First-principles data

Formula & System & Functional & Wiberg bond index (WBI) between W and Cl & min. W–O(hydroxo) Wiberg bond order (WBO) & Largest W–O(hydroxo) Wiberg bond index & Lowest W–OH2 Wiberg bond index & Maximum W–OH₂ Wiberg bond index \\
\hline
[WCl(OH)$_{3}$(H$_{2}$O)$_{2}$] dissolved in water & distorted octahedral, triplet & ωB97M-V/SMD//B3LYP-D4 with no outer waters & 0.63 & 0.73 & 0.85 & 0.25 & 0.31 \\